Task: estimate the PET-OMAD-S (machine-learned potential) result for Cu2InMg [P63/mmc, No. 194].
Answer: bulk modulus 82 GPa

Q: What does SevenNet-0 (machine-learned potential) give for AsCdGeP [Cc, No. 9]?
A: The bulk modulus is 56 GPa.

Q: What does HSE06+D3(BJ) give for Al5GaSe6 [Cm, No. 8]?
A: The bulk modulus is 36 GPa.

Q: What does PET-OMAD-S (machine-learned potential) give for As4Ga7N3 [R3, No. 146]?
A: The bulk modulus is 98 GPa.

Task: estimate the GGA-PBEsol result for Ca2PtAs2 [C2/m].
Answer: bulk modulus 65 GPa

Q: What does GGA-PBEsol give for AlGa2P3Si3 [Cm, No. 8]?
A: The bulk modulus is 87 GPa.

Q: What does PET-OMAD-S (machine-learned potential) give for Ag3BaIn4 [P4/mmm, No. 123]?
A: The bulk modulus is 52 GPa.

Task: estimate the rVV10 result for Hf2SSe3 [P2/m].
Answer: bulk modulus 36 GPa

Task: estimate the GGA-PBEsol result for Rh3W [Pm-3m, No. 221].
Answer: bulk modulus 319 GPa

Q: What does GGA-PBEsol give for Cs2F4InK [Cm, No. 8]?
A: The bulk modulus is 18 GPa.

Task: estimate the GGA-PBEsol result for CoRh5 [P-3m1, No. 164].
Answer: bulk modulus 280 GPa

Q: What does SevenNet-0 (machine-learned potential) give for BiGa2O8Sb [Cmmm, No. 65]?
A: The bulk modulus is 150 GPa.

Task: estimate the MACE-MPA-0 (machine-learned potential) result for NbRuPt2 [P4/mmm].
Answer: bulk modulus 298 GPa

Q: What does GGA-PBEsol give for Y2Ag2Mg2Ga [Cm]?
A: The bulk modulus is 68 GPa.

Task: estimate the MACE-MPA-0+D3(BJ) (machine-learned potential) result for Al3As2InSb2 [R3m, No. 160].
Answer: bulk modulus 62 GPa

Q: What does HSE give for Na3Ag2AuC6 [C2/m]?
A: The bulk modulus is 40 GPa.

Q: What does GGA-PBEsol give for TeV3 [Pm-3n, No. 223]?
A: The bulk modulus is 195 GPa.

Task: estimate the PET-MAD-S 1.6 (machine-learned potential) result for Ba2Bi2Sn [Cmc21, No. 36].
Answer: bulk modulus 26 GPa

Q: What does PET-OMat-S (machine-learned potential) give for Ga5P3Sb2 [Imm2]?
A: The bulk modulus is 59 GPa.

Q: What does PET-MAD-S 1.6 (machine-learned potential) give for Al6PAs3Sb2 [Pm]?
A: The bulk modulus is 62 GPa.

Task: estimate the MACE-MPA-0 (machine-learned potential) result for BaCu2O6Sr3 [C2, No. 5].
Answer: bulk modulus 93 GPa

Task: estimate the rigid-ion Morse (force field) result for Ge3Mg8O16Si [Pm, No. 6].
Answer: bulk modulus 114 GPa

Task: estimate the Stillinger-Weber (force field) result for Hg5Se2Te3 [Imm2].
Answer: bulk modulus 46 GPa

Q: What does MACE-MPA-0 (machine-learned potential) give for MgYPd4Sn2 [R-3m]?
A: The bulk modulus is 99 GPa.